Computed values

amorphous InGaZnO4 (cooled at 3 K/ps), Zn atom (bonded to 4 O; 2.29 Å from the defect) at interstitial H (charge -1; as a hydroxyl; nearest metals Zn at 2.3 Å, Zn at 2.5 Å, In at 2.6 Å, In at 2.6 Å and Ga at 3.0 Å) by r²SCAN (remark: such values missed their lab check; a learned potential made the glass; it may ionize in a larger cell; metals trap two of the electrons, and in HSE06 such forms are almost never as stable as charge +1) -> ⁶⁷Zn quadrupole coupling constant (C_Q) 20.9 MHz, quadrupole asymmetry parameter η 0.56